Computed values

We ran r²SCAN on boundary diffusion of the substitutional-S/Al-site-vacancy pair along the Σ3 (112) symmetric tilt boundary with [1-10] tilt axis in CsCl-type RhAl (remark: not checked against measurements) and found that its migration energy barrier in the [1-10] direction is 2.64 eV, its migration energy barrier in the [11-1] direction is 3.19 eV, its excess migration barrier over bulk for the easiest direction is 0.52 eV and its migration barrier in the easiest direction minus the bulk's, plus the segregation energy is -0.66 eV.
We ran one-shot HSE06 on r2SCAN+rVV10 orbitals and geometries on a freestanding (111) film of orthorhombic TiO2 (brookite, space group Pbca) with a thickness of 4 cation layers (indexed in a 9.2 × 5.4 × 5.1 Å basis, double-sided H2O adsorption, 7 per side per 74 Å² cell) (remark: this method missed its lab check; some molecules are loosely bound and turn easily; sensitive to the arrangement of H; the k-mesh can miss a band edge) and found that its depth of the bulk valence band maximum below the average of the two surface vacuum levels is 7.63 eV.
We ran r²SCAN on an O atom (bonded to 2 In and 1 Zn; to 2 In and 2 Zn without the defect; 1.78 Å from the defect) at an O vacancy (charge +2; the missing O was bonded to 1 In and 2 Zn; nearest metals Zn at 2.0 Å, In at 2.1 Å, Zn at 2.4 Å, Zn at 3.4 Å and Zn at 3.4 Å) in amorphous In-Zn mixed oxide with a molar In-to-Zn ratio of 1:1 (remark: not checked against measurements; a learned potential made the glass; includes a lasting rearrangement of the glass; without the cell's charged background, about 0.2 eV higher per unit of positive charge; with the core hole its sign may differ) and found that its initial-state chemical shift of the O 1s binding energy from its mean in the defect-free film is 0.45 eV and its initial-state contribution to the O 1s binding energy shift, referenced to the same atom with no defect present is 0.25 eV.
We ran LAK on r2SCAN geometries on an O atom (bonded to 4 Zn; 3.06 Å from the defect) at interstitial H (charge -1; as a hydroxyl; nearest metals Zn at 2.4 Å, Zn at 2.5 Å, Zn at 2.5 Å, Zn at 2.6 Å and Ga at 2.8 Å) in amorphous Ga-Zn mixed oxide with a molar Ga-to-Zn ratio of 1:5 (remark: such values missed their lab check; a learned potential made the glass; metals trap two of the electrons, and in HSE06 such forms are almost never as stable as charge +1; includes a lasting rearrangement of the glass) and found that its C_Q (e²qQ/h) of ¹⁷O is -0.74 MHz.